Calculated properties

* hexagonal LaNi2Rh3 (P6/mmm), (10-11) surface plane, a half-occupied layer of Ni termination above Rh and, on the other side, a half-occupied layer of Ni termination above LaRh2: DFT-r2SCAN γ_avg 2.03 J/m2, mean tensile surface stress τ (in-plane average) 2.0 N/m
* orthorhombic CsS4SiTm (P212121), (011) surface plane, S (out of 3 S) termination above a half-occupied layer of Tm, S, Si, 2 S (out of 3 S) and Cs, from the bulk band edges: DFT-HSE06 (remark: 4f levels left out) electron affinity χ 2.43 eV
* monoclinic O2Zr (P21/c), strontium-gallium pair (Sr_{Zr}–Ga_{Zr}): DFT-HSE06 (remark: the host may rearrange around Ga_Zr–Sr_Zr(0); the host may rearrange around Sr_Zr(0)) pair binding energy (> 0 is attractive) for neutral defects 1.27 eV
* K3Ag3As2 (R-3m), self-trapped electron: r2SCAN+rVV10 (remark: no self-trapped carrier was found) self-trapping energy E_ST 0.00 eV
* Ag2SnTe2S (Cmc21), Ag on Sn's site: r2SCAN+rVV10 with HSE06 band edges (remark: further charges may be stable) (0/1-) charge transition level above the VBM 0.03 eV, (0/1-) charge transition level below the CBM 0.56 eV, (1-/2-) charge transition level above the VBM 0.37 eV, (1-/2-) charge transition level below the CBM 0.22 eV
* monoclinic RuSSb (P21/c), substitutional arsenic impurity at the sulfur site: r2SCAN with HSE06 band edges number of unpaired electrons in the 0 charge state 1, number of unpaired electrons in the -1 charge state 0.00
* tetragonal BLaMn2Si2 (P4/mmm), (100) surface plane, a half-occupied layer of MnSi2 termination above LaMnB: DFT-r2SCAN mean of the two principal surface stresses (tension positive) 0.1 N/m
* Nb4SiTe4 (Pbam), (010) surface, ending in Te over Te and Nb: r2SCAN+rVV10 out-of-plane displacement of outer tellurium atoms (positive away from the slab centre) -0.01 angstrom
* CuAlSeS (I212121), neutral S vacancy, S-rich: DFT-r2SCAN formation energy before relaxation 4.72 eV, variation of the total magnetic moment 0.0 Bohr magnetons
* hexagonal AuCeGe (P63mc), (10-12) surface plane, Au termination above Ge and 2 Ce: DFT-r2SCAN vacuum work function 3.57 eV
* ScPd (Pm-3m), (111) surface, ending in Pd over Sc: DFT-r2SCAN vacuum work function 3.94 eV
* trigonal BaO3Sr2 (P-3m1), substitutional lithium impurity at the strontium site: r2SCAN with HSE06 band edges (remark: further charges may be stable) number of unpaired electrons in the +1 charge state 0.00, number of unpaired electrons in the 0 charge state 1, number of unpaired electrons in the -1 charge state 0.00
* KCuZrSe3 (Cmcm), interstitial Se, in the growth that favours it most: r2SCAN with HSE06 band edges (remark: further charges may be stable) defect formation energy at mid-gap 1.54 eV
* RbMnCl3·2H2O (P-1), (021) surface, ending in Cl0.5H (out of ClH) over half a plane of RbMnClH2O2, 0.5 Cl (out of ClH) and ClH: r2SCAN+U magnetic moment within the atomic spheres of the uppermost Mn atoms 4.21 Bohr magnetons
* orthorhombic CCr2Mo (Cmcm), (001) surface plane, Cr termination above MoC: DFT-r2SCAN out-of-plane displacement of outer chromium atoms (positive away from the slab centre) -0.22 angstrom
* rhombohedral CdInPS (R3m), (11-20) surface plane, CdInPS termination above CdInPS: r2SCAN+rVV10 surface energy γ 0.70 J/m2